Task: estimate the r²SCAN result for CaCu₃Ga₂ (P6/mmm).
Answer: formation energy per atom -0.3 eV atom⁻¹

Q: What does r²SCAN give for Ti₄AlC₂Sb (P-6m2) (remark: metallic, and in good metals electrons carry most of the heat)?
A: The B/G is 1.47, the speed of longitudinal sound waves is 7.27 km/s, the shear-wave speed cs is 4.34 km/s, the average sound velocity is 4.81 km/s, the Debye temperature θD is 588 K and the κL,min is 1.5 W/(m K).